First-principles data

crystal; space group; case; theory; longest Ta–X distance (X = first-shell neighbor) [Å]; out-of-plane strain ε⊥ for the (001) orientation [%]
Ta2ScYO8; No. 3; +0.8% (001) biaxial strain; DFT (PBEsol); 2.183; -0.587